Calculated properties

The neutral Ni vacancy (VNi) (10-fold site) in YCo4Ni8 (space group No. 12) (26-atom simulation cell) was studied in PBEsol+DMFT, where its largest paramagnetic-state d-shell local moment at long times equals 0.922 μB and its maximum short-time (τ = 0) d-shell moment equals 1.620 μB.
Within PBEsol+DMFT, a (10-10)-cut slab of Ti2NiAl3 (slab thickness of about 9 Å, indexed in the ordered cell, Al atoms nearest the surface replaced with Si) is found to have a largest paramagnetic-state d-shell local moment at long times of 0.446 μB, a maximum short-time (τ = 0) d-shell moment of 1.698 μB and a m*/m_band of 1.354.
Mg15PdC8 (space group No. 216) was studied in PBEsol+DMFT, where its largest paramagnetic-state d-shell local moment at long times equals 0.041 μB and its maximum short-time (τ = 0) d-shell moment equals 0.555 μB.
CrPt6Sb (space group No. 123) was studied in PBEsol+DMFT, where its largest paramagnetic-state d-shell local moment at long times equals 3.844 μB and its maximum short-time (τ = 0) d-shell moment equals 4.011 μB.
Si-site Rh (RhSi) in chalcopyrite CdSiAs2 (space group No. 122) (site fraction 1/8) was studied in PBEsol+DMFT, where its largest paramagnetic-state d-shell local moment at long times equals 0.134 μB and its maximum short-time (τ = 0) d-shell moment equals 1.167 μB.
Ni-site Zn (ZnNi) (6-fold site) in Ni2Mo3O8 (space group No. 186) (site fraction 1/4) was studied in PBEsol+DMFT (remark: doubtful: the cell's symmetry or starting geometry may have kept it from a lower structure), where its largest paramagnetic-state d-shell local moment at long times equals 1.870 μB and its maximum short-time (τ = 0) d-shell moment equals 1.920 μB.
Within PBEsol+DMFT, the (10-10) surface plane of Ni2H (space group No. 164) (10.9 Å thick layer) is found to have a largest paramagnetic-state d-shell local moment at long times of 0.614 μB, a maximum short-time (τ = 0) d-shell moment of 1.027 μB and a m*/m_band of 2.392.
Within PBEsol+DMFT, Co-site Fe (FeCo) (site 1 of 2) in Mn2IrCo2PtAl2 (space group No. 115) (site fraction 1/8) is found to have a largest paramagnetic-state d-shell local moment at long times of 3.574 μB and a maximum short-time (τ = 0) d-shell moment of 3.732 μB.
A neutral Sr vacancy in Sr2ScRuO6 (space group C2/m) (30-atom cell) was studied in PBEsol+DMFT (remark: not the ground state), where its largest paramagnetic-state d-shell local moment at long times equals 2.017 μB and its maximum short-time (τ = 0) d-shell moment equals 2.439 μB.
Within PBEsol+DMFT, WV2O5N (space group No. 8) (intermediate defect pair) is found to have a largest paramagnetic-state d-shell local moment at long times of 1.926 μB and a maximum short-time (τ = 0) d-shell moment of 2.199 μB.
Within PBEsol+DMFT, the (100) surface of BaDy2NiO5 (space group Immm) (7.5 Å film) is found to have a largest paramagnetic-state d-shell local moment at long times of 1.880 μB and a maximum short-time (τ = 0) d-shell moment of 1.917 μB.
Within PBEsol+DMFT, RhPt3 (space group Pm-3m) is found to have a largest paramagnetic-state d-shell local moment at long times of 0.263 μB, a maximum short-time (τ = 0) d-shell moment of 1.303 μB and a m*/m_band of 1.107.
A (100) film of Ba2TiSe4 (about 7 Å thick (on the ordered crystal's own axes), with S for the outermost Se) was studied in PBEsol+DMFT, where its largest paramagnetic-state d-shell local moment at long times equals 0.028 μB and its maximum short-time (τ = 0) d-shell moment equals 1.485 μB.
A neutral B interstitial in CrNi3Te4 (space group P-43m) (32-atom cell) was studied in PBEsol+DMFT, where its largest paramagnetic-state d-shell local moment at long times equals 0.575 μB and its maximum short-time (τ = 0) d-shell moment equals 2.208 μB.
Ru-site Mn (MnRu) in SrRu2O6 (space group No. 162) (site fraction 1/6) was studied in PBEsol+DMFT, where its largest paramagnetic-state d-shell local moment at long times equals 2.836 μB and its maximum short-time (τ = 0) d-shell moment equals 3.071 μB.
D022 VPt3 was studied in PBEsol+DMFT, where its largest paramagnetic-state d-shell local moment at long times equals 0.645 μB and its maximum short-time (τ = 0) d-shell moment equals 1.970 μB.